DFT results

InP (F-43m) with C on 3.12% of the P sites (6.1×10²⁰ cm⁻³), periodic array of neutral dopants, at the undoped r2SCAN+rVV10 lattice, no spin-orbit coupling; TASK on r²SCAN geometries (remark: not checked against measurements); distance of E_F below the VB edge (undoped host, equal number of holes, jellium countercharge) 0.182 eV
InP:Si (F-43m, N_Si = 7.3×10²⁰ cm⁻³, 3.7% of P sites), ordered neutral dopants, r2SCAN+rVV10 lattice parameters of the pristine host, spin-orbit coupling neglected; r2SCAN meta-GGA (remark: not checked against measurements); E_V − E_F 0.191 eV; ε_c − ε_F 1.157 eV
GaAs:Be (F-43m, N_Be = 6.9×10²⁰ cm⁻³, 3.12% of Ga sites), non-SOC calculation, ordered array of neutral impurities, host at its undoped r2SCAN lattice constants; LAK on r²SCAN geometries (remark: not checked against measurements); distance of the Fermi level below the top of the valence band when as many holes are added to the undoped host's rigid bands 0.222 eV; electronic density of states at E_F from the undoped band structure, held rigid with the same number of valence band holes 4.9e+21 per eV per cm³
4H-SiC (P63mc) with Al on 1.56% of the Si sites (7.6×10²⁰ cm⁻³), periodic array of neutral dopants, site beside 4 C (hexagonal), at the undoped r2SCAN lattice, site symmetry 3m, no spin-orbit coupling; TASK on r²SCAN geometries (remark: not checked against measurements; another form is close in energy, and other methods may prefer it); distance of the Fermi level below the top of the valence band when as many holes are added to the undoped host's rigid bands 0.138 eV; electronic density of states at E_F from the undoped band structure, held rigid with the same number of valence band holes 8.1e+21 per eV per cm³
InAs (F-43m) with Cd on 3.12% of the In sites (5.6×10²⁰ cm⁻³), periodic array of neutral dopants, at the undoped r2SCAN+rVV10 lattice, no spin-orbit coupling; HSE06 on r²SCAN geometries (remark: not checked against measurements); distance of the Fermi level below the top of the valence band when as many holes are added to the undoped host's rigid bands 0.190 eV; electronic density of states at E_F from the undoped band structure, held rigid with the same number of valence band holes 4.5e+21 per eV per cm³
SiGe:In (F-43m, N_In = 8.7×10²⁰ cm⁻³, 3.7% of Si sites), ordered alloy supercell, periodic charge-neutral doping, pristine r2SCAN lattice constants, SOC not included; TASK on r²SCAN geometries (remark: not checked against measurements); distance of E_F below the VB edge (undoped host, equal number of holes, jellium countercharge) 0.364 eV
SiGe:Ga (F-43m, N_Ga = 2.2×10²⁰ cm⁻³, 0.926% of Si sites), ordered alloy supercell, periodic charge-neutral doping, pristine r2SCAN lattice constants, SOC not included; r2SCAN meta-GGA (remark: not checked against measurements); distance of E_F below the VB edge (undoped host, equal number of holes, jellium countercharge) 0.137 eV
aluminum-doped germanium (Fd-3m) with a substitutional dopant concentration of 8.1×10²⁰ cm⁻³ (1.85 at.%), periodically doped with neutral impurities, r2SCAN cell parameters from before doping, excluding SOC, CB edge read at the L point; r2SCAN meta-GGA (remark: not checked against measurements); distance of E_F below the VB edge (undoped host, equal number of holes, jellium countercharge) 0.363 eV
GaAs:C (F-43m, N_C = 6.9×10²⁰ cm⁻³, 3.12% of As sites), non-SOC calculation, ordered array of neutral impurities, host at its undoped r2SCAN lattice constants; HSE06 on r²SCAN geometries (remark: not checked against measurements); E_V − E_F 0.218 eV; ε_c − ε_F 1.339 eV
GaAs:Cd (F-43m, N_Cd = 3.4×10²⁰ cm⁻³, 1.56% of Ga sites), non-SOC calculation, ordered array of neutral impurities, host at its undoped r2SCAN lattice constants; r2SCAN meta-GGA (remark: not checked against measurements); distance of E_F below the VB edge (undoped host, equal number of holes, jellium countercharge) 0.143 eV
beryllium-doped P6₃mc GaN with 1.39% substitution on the gallium sublattice (6.1×10²⁰ dopant atoms/cm³), non-SOC calculation, ordered array of neutral impurities, host at its undoped r2SCAN lattice constants; TASK on r²SCAN geometries (remark: not checked against measurements); E_V − E_F 0.094 eV; ε_c − ε_F 3.065 eV
InAs:Mg (F-43m, N_Mg = 6.6×10²⁰ cm⁻³, 3.7% of In sites), ordered neutral dopants, r2SCAN+rVV10 lattice parameters of the pristine host, spin-orbit coupling neglected; HSE06 on r²SCAN geometries (remark: not checked against measurements); distance of the Fermi level below the top of the valence band when as many holes are added to the undoped host's rigid bands 0.212 eV; electronic density of states at E_F from the undoped band structure, held rigid with the same number of valence band holes 4.8e+21 per eV per cm³
SiGe (F-43m) with Tl on 6.25% of the Si sites (1.5×10²¹ cm⁻³), ordered alloy, periodic array of neutral dopants, at the undoped r2SCAN lattice, no spin-orbit coupling; LAK on r²SCAN geometries (remark: not checked against measurements); distance of the Fermi level below the top of the valence band when as many holes are added to the undoped host's rigid bands 0.442 eV; electronic density of states at E_F from the undoped band structure, held rigid with the same number of valence band holes 5.6e+21 per eV per cm³
GaAs (F-43m) with Zn on 3.12% of the Ga sites (6.9×10²⁰ cm⁻³), periodic array of neutral dopants, at the undoped r2SCAN lattice, no spin-orbit coupling; HSE06 on r²SCAN geometries (remark: not checked against measurements); E_V − E_F 0.226 eV; ε_c − ε_F 1.496 eV
GaN (P63mc) at a doping level of 1.2×10²¹ cm⁻³ (2.78% substitution of Ga by Zn), non-SOC calculation, ordered array of neutral impurities, host at its undoped r2SCAN lattice constants; LAK on r²SCAN geometries (remark: not checked against measurements); distance of E_F below the VB edge (undoped host, equal number of holes, jellium countercharge) 0.159 eV
Ta-doped 2H-MoSe2 (P63/mmc) with 4.17% of Mo sites substituted (6.7×10²⁰ cm⁻³), neutral dopants periodically arranged in the layered bulk, cell fixed to the undoped r2SCAN+rVV10 one, spin-orbit interaction omitted; LAK on r²SCAN+rVV10 geometries (remark: not checked against measurements; the sampled k-points may miss some valleys); distance of E_F below the VB edge (undoped host, equal number of holes, jellium countercharge) 0.293 eV
Nb-doped 2H-WSe2 (P63/mmc) with 4.17% of W sites substituted (6.7×10²⁰ cm⁻³), neutral dopants periodically arranged in the layered bulk, cell fixed to the undoped r2SCAN+rVV10 one, spin-orbit interaction omitted; LAK on r²SCAN+rVV10 geometries (remark: not checked against measurements; the sampled k-points may miss some valleys); distance of E_F below the VB edge (undoped host, equal number of holes, jellium countercharge) 0.302 eV
SiGe:B (F-43m, N_B = 7.3×10²⁰ cm⁻³, 3.12% of Ge sites), ordered alloy supercell, periodic charge-neutral doping, pristine r2SCAN lattice constants, SOC not included; LAK on r²SCAN geometries (remark: not checked against measurements); distance of the Fermi level below the top of the valence band when as many holes are added to the undoped host's rigid bands 0.289 eV; electronic density of states at E_F from the undoped band structure, held rigid with the same number of valence band holes 4.1e+21 per eV per cm³
Nb-doped 2H-WSe2 (P63/mmc) with 2% of W sites substituted (3.2×10²⁰ cm⁻³), neutral dopants periodically arranged in the layered bulk, cell fixed to the undoped r2SCAN+rVV10 one, spin-orbit interaction omitted; LAK on r²SCAN+rVV10 geometries (remark: not checked against measurements; the sampled k-points may miss some valleys); E_V − E_F 0.186 eV; ε_c − ε_F 1.361 eV
diamond (Fd-3m) with B on 1.56% of the C sites (2.8×10²¹ cm⁻³), periodic array of neutral dopants, at the undoped r2SCAN lattice, no spin-orbit coupling; r2SCAN meta-GGA (remark: not checked against measurements); E_V − E_F 0.502 eV; ε_c − ε_F 4.711 eV
crystalline InAs (F-43m) containing 6.25 Ge_As impurities per hundred As sites (1.1×10²¹ cm⁻³), ordered neutral dopants, r2SCAN+rVV10 lattice parameters of the pristine host, spin-orbit coupling neglected; HSE06 on r²SCAN geometries (remark: not checked against measurements); distance of the Fermi level below the top of the valence band when as many holes are added to the undoped host's rigid bands 0.295 eV; electronic density of states at E_F from the undoped band structure, held rigid with the same number of valence band holes 6e+21 per eV per cm³
Ge (Fd-3m) with In on 1.56% of the Ge sites (6.8×10²⁰ cm⁻³), periodic array of neutral dopants, at the undoped r2SCAN lattice, no spin-orbit coupling, conduction band edge taken at L; LAK on r²SCAN geometries (remark: not checked against measurements); distance of E_F below the VB edge (undoped host, equal number of holes, jellium countercharge) 0.321 eV
InAs:Ge (F-43m, N_Ge = 6.6×10²⁰ cm⁻³, 3.7% of As sites), ordered neutral dopants, r2SCAN+rVV10 lattice parameters of the pristine host, spin-orbit coupling neglected; LAK on r²SCAN geometries (remark: not checked against measurements); distance of the Fermi level below the top of the valence band when as many holes are added to the undoped host's rigid bands 0.196 eV; electronic density of states at E_F from the undoped band structure, held rigid with the same number of valence band holes 5.2e+21 per eV per cm³
crystalline SiGe (F-43m) containing 6.25 B_Si impurities per hundred Si sites (1.5×10²¹ cm⁻³), ordered alloy supercell, periodic charge-neutral doping, pristine r2SCAN lattice constants, SOC not included; HSE06 on r²SCAN geometries (remark: not checked against measurements); E_V − E_F 0.452 eV; ε_c − ε_F 1.487 eV
boron-doped silicon (Fd-3m) with a substitutional dopant concentration of 3.9×10²⁰ cm⁻³ (0.781 at.%), non-SOC calculation, ordered array of neutral impurities, host at its undoped r2SCAN lattice constants; LAK on r²SCAN geometries (remark: not checked against measurements); distance of the Fermi level below the top of the valence band when as many holes are added to the undoped host's rigid bands 0.163 eV; electronic density of states at E_F from the undoped band structure, held rigid with the same number of valence band holes 3.7e+21 per eV per cm³
diamond-cubic Si (Fd-3m) with 3.12% of its atoms replaced by Ga (1.5×10²¹ cm⁻³), non-SOC calculation, ordered array of neutral impurities, host at its undoped r2SCAN lattice constants; LAK on r²SCAN geometries (remark: not checked against measurements); distance of the Fermi level below the top of the valence band when as many holes are added to the undoped host's rigid bands 0.392 eV; electronic density of states at E_F from the undoped band structure, held rigid with the same number of valence band holes 6.4e+21 per eV per cm³
GaAs:C (F-43m, N_C = 8.1×10²⁰ cm⁻³, 3.7% of As sites), non-SOC calculation, ordered array of neutral impurities, host at its undoped r2SCAN lattice constants; r2SCAN meta-GGA (remark: not checked against measurements); distance of E_F below the VB edge (undoped host, equal number of holes, jellium countercharge) 0.251 eV
As-doped 2H-MoSe2 (P63/mmc) with 2.08% of Se sites substituted (6.7×10²⁰ cm⁻³), neutral dopants periodically arranged in the layered bulk, cell fixed to the undoped r2SCAN+rVV10 one, spin-orbit interaction omitted; r²SCAN on r²SCAN+rVV10 geometries (remark: not checked against measurements; the sampled k-points may miss some valleys); E_V − E_F 0.262 eV; ε_c − ε_F 1.206 eV
4H-SiC (P63mc) with B on 2.08% of the Si sites (1.0×10²¹ cm⁻³), periodic array of neutral dopants, site beside 4 C (hexagonal), at the undoped r2SCAN lattice, site symmetry 3m, no spin-orbit coupling; HSE06 on r²SCAN geometries (remark: not checked against measurements; another form is close in energy, and other methods may prefer it); E_V − E_F 0.178 eV; ε_c − ε_F 3.232 eV
SiGe:Ga (F-43m, N_Ga = 7.3×10²⁰ cm⁻³, 3.12% of Si sites), ordered alloy supercell, periodic charge-neutral doping, pristine r2SCAN lattice constants, SOC not included; TASK on r²SCAN geometries (remark: not checked against measurements); E_V − E_F 0.319 eV; ε_c − ε_F 1.367 eV
P-doped 2H-MoSe2 (P63/mmc) with 2.08% of Se sites substituted (6.7×10²⁰ cm⁻³), neutral dopants periodically arranged in the layered bulk, cell fixed to the undoped r2SCAN+rVV10 one, spin-orbit interaction omitted; TASK on r²SCAN+rVV10 geometries (remark: not checked against measurements; the sampled k-points may miss some valleys); distance of E_F below the VB edge (undoped host, equal number of holes, jellium countercharge) 0.304 eV
hexagonal SiC (4H, P6₃mc) containing 7.6×10²⁰ Ga atoms/cm³ in place of 1.56% of the Si atoms, periodic supercell, dopant charge state q = 0, h site next to 4 C, undoped r2SCAN cell parameters, site point group 3m, SOC not included; TASK on r²SCAN geometries (remark: not checked against measurements; another form is close in energy, and other methods may prefer it); distance of E_F below the VB edge (undoped host, equal number of holes, jellium countercharge) 0.138 eV